Simulation summary

Within MACE-MPA-0 (machine-learned potential), TaMo3 [Immm] (+4.5% shear strain between [010] and [001]) is found to have a strain-induced change in total energy of 17.14 meV atom⁻¹ and a shearing stress of 7.337 GPa.
Within r²SCAN, rhombohedral NaGeCl3 [R3c] ((0001) plane strained biaxially by +0.75%) is found to have a lowest Γ-point phonon frequency excluding acoustic modes (imaginary reported as negative) of 37.32 cm⁻¹, a ⟨ε_∞⟩ of 2.683, a static refractive index n(0) averaged over directions of 1.638 and an optical birefringence (extraordinary minus ordinary) of -0.033.